Simulation summary

Calculations on orthorhombic potassium lithium telluride K2Li2Te5 (Cmcm) with r2SCAN+rVV10 yield a shear modulus of 11 GPa and a Young's modulus of 27 GPa.
Calculations on B33 HfPt (Cmcm) with r2SCAN yield a shear modulus of 62 GPa and a Young's modulus of 169 GPa.
With r2SCAN, we obtain for orthorhombic intermetallic Hf2Sn (Pnma) a shear modulus of 57 GPa and a Young's modulus of 148 GPa.
With r2SCAN, we obtain for cubic KMgBO3 (P213) a shear modulus of 26 GPa and a Young's modulus of 69 GPa.
With r2SCAN+U, we obtain for monoclinic CuMg(SO4)2 (P21/c) a shear modulus of 44 GPa and a Young's modulus of 109 GPa.
Calculations on monoclinic cesium copper hafnium telluride CsCuHfTe3 (P21/m) with r2SCAN yield a shear modulus of 14 GPa and a Young's modulus of 35 GPa.
Calculations on trigonal intermetallic BaIn3Sn2 (P-3m1) with r2SCAN+rVV10 yield a shear modulus of 18 GPa and a Young's modulus of 46 GPa.
With r2SCAN+rVV10, we obtain for monoclinic Sr2YNbO6 (strontium yttrium niobate) (P21/c) a shear modulus of 78 GPa and a Young's modulus of 200 GPa.
Calculations on monoclinic K2NdP5O15 (Cc) with r2SCAN yield a shear modulus of 28 GPa and a Young's modulus of 71 GPa.
Calculations on A15 Mo3Si (Pm-3n) with r2SCAN yield a shear modulus of 141 GPa and a Young's modulus of 360 GPa. Measurements on Mo3Si (Pm-3n) find a Young's modulus of 304.11 GPa.
With r2SCAN+rVV10, we obtain for cubic intermetallic Li3YIn4 (Im-3m) a shear modulus of 29 GPa and a Young's modulus of 72 GPa.
Calculations on hexagonal intermetallic LuHgIn (P63mc) with PBEsol yield a shear modulus of 41 GPa and a Young's modulus of 104 GPa.